DFT results

DFT (PBEsol) gives K$_2$GaScO$_4$ in P2/m a lowest q = 0 optical phonon frequency ν$_{opt}$ (minus sign if imaginary) of 116.5 cm-1, an average electronic part of the relative permittivity of 3.921 and a static refractive index n(0) averaged over directions of 1.980. DFT (PBEsol) gives CsRb$_2$ReO$_4$ in I$\bar{4}$ (+2.4% biaxial strain in the (001) plane, other dimensions held) a lowest q = 0 optical phonon frequency ν$_{opt}$ (minus sign if imaginary) of 47.96 cm-1, an average electronic part of the relative permittivity of 3.248, a static refractive index n(0) averaged over directions of 1.802 and a birefringence (n$_e$ − n$_o$) of -0.032. hybrid DFT (HSE06) predicts that Ti$_4$ZnPd in Cmmm has a calculated bandgap of 0.00 eV. r2SCAN+D3(BJ) predicts that Nb2CP2 in C2/m has a DOS near E$_F$ (about ±0.2 eV) of 0.254 states/eV per atom. DFT (r2SCAN) predicts that GaAg$_3$ in Pm$\bar{3}$m has a density of 9.649 g/cm3, an avg. NN distance r$_{NN}$ of 2.882 Å, an a-axis lattice constant of 4.075 Å and a mean Ga-site bond distance (CN = 12) of 2.882 Å. DFT (PBEsol) gives InGaAl4P2As4 in #8 (+2% biaxial strain parallel to (100)) a lowest q = 0 optical phonon frequency ν$_{opt}$ (minus sign if imaginary) of 66.20 cm-1. SevenNet-l3i5 (machine-learned potential) predicts that NiAlGe in F$\bar{4}$3m (+0.8% uniaxial strain along [110]) has a volume of 15.0 A^3/atom. optB86b-vdW gives CuInAg in P2$_1$/m a calculated bandgap of 0.00 eV. DFT (PBEsol) gives GaAs2 in Pa-3 (remark: doubtful) a DOS near E$_F$ (about ±0.4 eV) of 0.540 states/eV per atom. AM05 gives Ti3Fe in Immm a DOS near E$_F$ (about ±0.2 eV) of 1.115 states/eV per atom and a mean Fermi speed of 2.277 10⁵ m/s. TM predicts that Nb$_4$C$_3$N in Cmmm (on the lattice of Hf4C3N) has a DOS near E$_F$ (about ±0.2 eV) of 0.301 states/eV per atom. DFT (r2SCAN) gives Ca$_6$Ni$_3$Pd$_2$Rh in Immm a ΔE$_f$ of -0.20 eV atom⁻¹. DFT (PBEsol) predicts that Na$_2$YAuI$_5$Br in P1 (remark: doubtful) has a CBM effective mass of 1.09 mₑ. MS-PBEl gives Sn6SiO8 in F-43m (+3.38% shear strain between [110] and [001]) a calculated bandgap of 1.70 eV. hybrid DFT (HSE06) gives SnGeSeTe in Pmc21 a calculated bandgap of 0.91 eV. DFT (r2SCAN) predicts that KClF2 in C2/m has a CBM effective mass of 1.60 mₑ. DFT (PBEsol) predicts that In3Al2SbTe6 in C2/m has a volume of 28.5 A^3/atom. PBEsol+DMFT gives FeCd$_2$Ag in P4/mmm (+3% biaxial strain in the (001) plane, other dimensions held) a largest persistent d-electron local moment in the paramagnet of 2.393 μ_B and a largest instantaneous d-electron local moment of 2.594 μ_B. DFT (PBEsol) predicts that cubic BaMoO$_3$ (-1% uniaxial strain along [111]) has a volume of 12.9 A^3/atom. DFT (PBEsol) predicts that W$_3$VC$_4$ in P$\bar{6}$m2 (remark: without LO-TO splitting) has a highest phonon wavenumber at q = 0 (without LO–TO splitting) of 755 cm-1. DFT (PBEsol) predicts that LaTaAsO in P4/nmm (remark: without LO-TO splitting) has a highest phonon wavenumber at q = 0 (without LO–TO splitting) of 441 cm-1. optB86b-vdW gives TiNb$_2$Ru$_3$ in P4/mmm a DOS near E$_F$ (about ±0.4 eV) of 0.926 states/eV per atom. DFT (r2SCAN) gives Sr2CaSnTe4 in P2/m (remark: doubtful) a CBM effective mass of 0.39 mₑ. hybrid DFT (HSE06) predicts that BaCuSn$_2$ in R$\bar{3}$m has a ΔE$_f$ of -0.42 eV atom⁻¹. hybrid DFT (HSE06) gives HfZr4 in I4/m a volume of 23.3 A^3/atom. hybrid DFT (HSE06) gives Al$_4$Se$_3$S$_2$ in C2/m a ΔE$_f$ of -0.80 eV atom⁻¹. GLLB-SC predicts that NaS in C2/m has a calculated minimum direct band gap of 3.252 eV. PET-OMAD-S (machine-learned potential) gives InAl$_2$SbAs$_2$ in P3m1 a Voigt–Reuss–Hill shear modulus of 28.56 GPa, a VRH-averaged elastic modulus E of 73.20 GPa, a C$_{11}$ of 99.20 GPa, a C$_{12}$ of 36.18 GPa, a C$_{13}$ of 30.66 GPa and a C$_{33}$ of 108.7 GPa. SevenNet-l3i5 (machine-learned potential) predicts that Rh$_2$CdZn$_3$ in Cmmm (remark: doubtful: it relaxed to a cell whose proportions differ from the given one's by over 8%) has a volume of 15.0 A^3/atom. rVV10 predicts that InAlTe3 in P21/m (+2.4% shear strain between [010] and [001]) has a strain energy per atom of 0.361 meV atom⁻¹ and a shear stress τ of 0.136 GPa. DFT (PBEsol) gives c-BN (-1.2% uniaxial strain along [001]) a lowest q = 0 optical phonon frequency ν$_{opt}$ (minus sign if imaginary) of 1058 cm-1, a lattice thermal conductivity (κ$_{xx}$ + κ$_{yy}$ + κ$_{zz}$)/3 at 300 K of 933.5 W/m·K, a κ$_L$ perpendicular to c at 300 K of 941.7 W/m·K, a lattice thermal conductivity κ$_L$ along c at 300 K of 917.0 W/m·K and a direction-averaged lattice contribution to the thermal conductivity at 300 K with every element isotopically pure of 1959 W/m·K. In the lab, unstrained BN (cubic, F-43m) shows a thermal conductivity of 6 W/(cm K) (polycrystal) and a thermal conductivity of 740 W/(m K) (296 K). In the lab, unstrained BN (zinc blende, F-43m) shows a thermal conductivity of 7.4 W/(cm K) (300 K, highest experimentally achieved). DFT (PBEsol) predicts that LuScSe$_2$ in P4/mmm has a bulk elastic modulus of 92 GPa.